{"compound": "BaO8Cl2", "space_group": "No. 70", "system": "P(O) defect (2-fold site), 1 in 32", "method": "r2SCAN-L", "total magnetization of the cell [Bohr magnetons]": 1, "maximum site-projected spin moment [Bohr magnetons]": 0.387}
{"compound": "M'-YTaO4", "space_group": "P2/c", "system": "Ir substituting for Ta, 1 in 4", "method": "r²SCAN", "total magnetization of the cell [Bohr magnetons]": 2, "maximum site-projected spin moment [Bohr magnetons]": 0.900}
{"compound": "ordered Mg0.5Zn1.5SnO4", "space_group": "No. 12", "system": "V(Zn)^0 defect (6-fold site), 28-atom cell", "method": "r²SCAN", "total magnetization of the cell [Bohr magnetons]": 2, "maximum site-projected spin moment [Bohr magnetons]": 0.239}
{"compound": "InSiS3", "space_group": "No. 162", "system": "Sb(Si) defect, 1 in 6", "method": "DFT-LDA", "remark": "doubtful: the moment doesn't fit the electron count, so bands are partly filled on this k-mesh", "total magnetization of the cell [Bohr magnetons]": 0.554, "maximum site-projected spin moment [Bohr magnetons]": 0.065}
{"compound": "Mg3InAlO6", "space_group": "No. 160", "system": "N(O) defect (site 3 of 6), 1 in 18", "method": "PBEsol+SOC", "total magnetization of the cell [Bohr magnetons]": 1, "maximum site-projected spin moment [Bohr magnetons]": 0.495, "magnitude of the largest atomic orbital magnetic moment [Bohr magnetons]": 0.001}
{"compound": "γ′-Ni3Al", "space_group": "Pm-3m", "system": "Pb substituting for Ni, 8.33% Pb", "method": "r²SCAN", "total magnetization of the cell [Bohr magnetons]": 0.000, "maximum site-projected spin moment [Bohr magnetons]": 0.000}
{"compound": "Cs2BrClF2", "space_group": "No. 107", "system": "V(Cs)^0 defect (site 2 of 2), 30-atom cell", "method": "r2SCAN+D3(BJ)-ATM", "total magnetization of the cell [Bohr magnetons]": 1, "maximum site-projected spin moment [Bohr magnetons]": 0.066}
{"compound": "NaSrVF6", "space_group": "P312", "system": "neutral F interstitial, 27-atom cell", "method": "r2SCAN+D3(BJ)", "total magnetization of the cell [Bohr magnetons]": 5, "maximum site-projected spin moment [Bohr magnetons]": 1.427}
{"compound": "BaLaAuTe3", "space_group": "No. 63", "system": "La(Au)^0 defect, 36-atom cell", "method": "PBEsol+D3", "remark": "doubtful: the moment doesn't fit the electron count, so bands are partly filled on this k-mesh", "total magnetization of the cell [Bohr magnetons]": 1.321, "maximum site-projected spin moment [Bohr magnetons]": 0.476}
{"compound": "rock-salt SrO", "system": "Ta(Sr) defect, 1 in 16", "method": "GGA-PBEsol", "remark": "doubtful", "total magnetization of the cell [Bohr magnetons]": 0.388, "maximum site-projected spin moment [Bohr magnetons]": 0.088}
{"compound": "Lu2TiO5", "space_group": "No. 11", "system": "Ti(i)^0 defect, 32-atom cell", "method": "GGA-PBEsol", "remark": "doubtful: it relaxed to a cell whose proportions differ from the given one's by over 8%", "total magnetization of the cell [Bohr magnetons]": 2, "maximum site-projected spin moment [Bohr magnetons]": 0.355}
{"compound": "SrLaCuTe3", "space_group": "No. 2", "system": "Cu(La)^0 defect, 36-atom cell", "method": "WC", "remark": "doubtful: the moment doesn't fit the electron count, so bands are partly filled on this k-mesh", "total magnetization of the cell [Bohr magnetons]": 0.864, "maximum site-projected spin moment [Bohr magnetons]": 0.192}
{"compound": "cassiterite (SnO2)", "system": "Li(Sn) defect, 1 in 8", "method": "PBEsol+SOC", "remark": "doubtful", "total magnetization of the cell [Bohr magnetons]": 2.968, "maximum site-projected spin moment [Bohr magnetons]": 0.404}
{"compound": "Mg6SnO8", "space_group": "Fm-3m", "system": "Cu substituting for Mg, 1 in 24", "method": "optB86b-vdW+U", "total magnetization of the cell [Bohr magnetons]": 0.998, "maximum site-projected spin moment [Bohr magnetons]": 0.759}
{"compound": "BeHg2Te3", "space_group": "No. 156", "system": "V(Hg)^0 defect (site 1 of 4), 36-atom cell", "method": "PBEsol+D3(BJ)", "remark": "doubtful", "total magnetization of the cell [Bohr magnetons]": 0.000}
{"compound": "AgBC4N4", "space_group": "P-43m", "system": "Ni substituting for N, 1 in 16", "method": "GGA-PBEsol", "total magnetization of the cell [Bohr magnetons]": 1, "maximum site-projected spin moment [Bohr magnetons]": 0.298}
{"compound": "beta-Lu2Si2O7", "system": "Ag(Si) defect, 1 in 6", "method": "MS1", "total magnetization of the cell [Bohr magnetons]": 1, "maximum site-projected spin moment [Bohr magnetons]": 0.574}
{"compound": "Ti3Pt3Ge2Si", "space_group": "No. 44", "system": "Pt(Ge)^0 defect, 36-atom cell", "method": "r2SCAN+rVV10", "remark": "doubtful: the moment doesn't fit the electron count, so bands are partly filled on this k-mesh", "total magnetization of the cell [Bohr magnetons]": 1.556, "maximum site-projected spin moment [Bohr magnetons]": 0.280}
{"compound": "cubic MgO2", "system": "Na(Mg) defect, 1 in 16", "method": "r²SCAN", "total magnetization of the cell [Bohr magnetons]": 1, "maximum site-projected spin moment [Bohr magnetons]": 0.061}
{"compound": "SnGe5", "space_group": "P63mc", "system": "P substituting for Ge (site 4 of 5), 1 in 40", "method": "DFT-LDA", "remark": "doubtful", "total magnetization of the cell [Bohr magnetons]": 0.000, "maximum site-projected spin moment [Bohr magnetons]": 0.000}
{"compound": "Ga5Al3P3As5", "space_group": "P3m1", "system": "Si substituting for Ga (site 1 of 5), 1 in 15", "method": "GGA-PBEsol", "remark": "doubtful", "total magnetization of the cell [Bohr magnetons]": 0.368, "maximum site-projected spin moment [Bohr magnetons]": 0.045}
{"compound": "β-Mg2SiO4", "system": "Cr(Si) defect, 1 in 4", "method": "r²SCAN", "total magnetization of the cell [Bohr magnetons]": 1.999}
{"compound": "CsCO3", "space_group": "No. 167", "system": "V(O)^0 defect, 40-atom cell", "method": "DFT-LDA", "remark": "doubtful: the moment doesn't fit the electron count, so bands are partly filled on this k-mesh", "total magnetization of the cell [Bohr magnetons]": 5.383, "maximum site-projected spin moment [Bohr magnetons]": 0.339}
{"compound": "CaGeO3 wollastonite", "space_group": "P-1", "system": "Na substituting for Ca (site 3 of 3), 1 in 6", "method": "r²SCAN", "total magnetization of the cell [Bohr magnetons]": 1, "maximum site-projected spin moment [Bohr magnetons]": 0.506}